DFT results

Crystal & Symmetry & System & Method & Remark & Result \\
\hline
rutile-type TiO2 with 1 substitutional Ga on the Ti sublattice and 1 interstitial Li per 8-formula-unit cell & - & lowest arrangement found, stress-free, space group P-1, the ideal rutile cell's axes a ≤ b, single domain at 0 K and fixed strain & r2SCAN+rVV10 with PBEsol's Born charges and ε∞ & this method missed its lab check; a very soft mode makes the permittivity uncertain along one axis; functionals disagree over twofold along one direction; undoped rutile TiO2 comes out much too soft & ⟨ε_s⟩ 162; a-axis static dielectric constant 173; total (electronic + ionic) dielectric constant along b 196; static k value in the c direction 117 \\
isolated system of one neutral aluminum atom and one neutral rubidium atom & - & head-on impact, CM-frame energies, lowest electronic state obtained & scalar-relativistic PBE0 & not checked against measurements & closest-approach distance at 1 eV 2.332 Å; closest-approach distance at 3 eV 2.042 Å; closest-approach distance at 10 eV 1.669 Å; closest-approach distance at 30 eV 1.350 Å; closest-approach distance at 100 eV 1.013 Å; closest-approach distance at 300 eV 0.728 Å \\
non-crystalline In–Ga–Zn oxide with [In]:[Ga]:[Zn] = 2:1:1 & - & O atom (neighbours Zn at 2.00 Å (which has 5 O), Zn at 2.03 Å (4 O), In at 2.11 Å (5 O), In at 2.19 Å (5 O)), no defects, quench #4, broadening = 1 eV, energy calibrated to expt. ZnO peak & r2SCAN with half a core hole & not checked against measurements; a learned potential made the glass & cross section at the 1st of 5 maxima in the O K-edge NEXAFS spectrum 0.88 Mb; O K-edge XAS peak cross-section (peak 2 of 5) 0.84 Mb; oxygen K-edge X-ray absorption cross section at peak 3 of 5 0.87 Mb; peak absorption cross section σ_peak at the oxygen K edge (4th peak out of 5) 0.87 Mb; peak absorption cross section σ_peak at the oxygen K edge (5th peak out of 5) 0.58 Mb \\
β-Si3N4 & P63/m & C on N's site next to C on Si's site, charge 0, spin 1/2, on the N site with 3 Si at a mean 1.73 Å, about Cs symmetry, nucleus: Si with 4 N at 1.72 to 1.77 Å, 4.03 Å from the atom with the most spin, mean of 2 alike & DD-PBE0 on HSE06 geometries & the isotropic part lacks core polarization & isotropic ²⁹Si hyperfine parameter A_iso -3.96 MHz; anisotropic ²⁹Si hyperfine constant b (A∥ = a + 2b) -0.65 MHz \\
PH3 adsorbed on bare Ta(110) & - & coverage 0.81 per nm², reacted: split into P (on Ta) and 3 × H (on Ta), 3 P-H bonds opened & r2SCAN+rVV10 & this method missed its lab check & ΔE_ads, reactive, from the gas phase (exothermic < 0) -5.70 eV \\
gaseous HfI3⁻ & - & singlet, anion of: hafnium triiodide & ωB97X-D3(BJ) & a ground state's spin is unsure & energy of zero-point vibrations 0.037 eV \\
tungsten-doped β-Ga2O3 (C2/m) at a doping level of 6.3×10²⁰ cm⁻³ (1.67% of the gallium sites) & - & neutral dopants periodically arranged on C_s sites with 6-fold oxygen coordination, undoped lattice constants from r2SCAN, SOC omitted & DFT (r2SCAN) & not checked against measurements; dopant states pin the Fermi level, so the carrier count is an estimate & mean energy of the minority-spin W d level in the conduction band (above the valence band edge) 5.71 eV; bottom of the minority-spin W d level in the conduction band (above the valence band edge) 5.36 eV; top of the minority-spin W d level in the conduction band (above the valence band edge) 6.07 eV; electron occupancy of the spin-down (minority) W d level in the conduction band 0.0 %; share on W of the minority-spin W d level in the conduction band 52 % \\
m-O2Zr & - & interstitial Zr (Zr_i), ground-state structure at each charge state q & DFT (r2SCAN) & the supercell may bias an open shell's anisotropy; not checked against measurements & lowest eigenvalue of the elastic dipole tensor in charge state +3, with the Fermi level at the VBM (positive for lattice expansion) 12.7 eV; P_2 (principal elastic dipole components ordered P_1 ≤ P_2 ≤ P_3, positive = expansive), q = +3, E_F = E_VBM 25.1 eV; P_1 in the +3 charge state for E_F = E_v (elastic dipole principal values ordered P_1 ≥ P_2 ≥ P_3, positive for dilatation of the crystal) 28.5 eV \\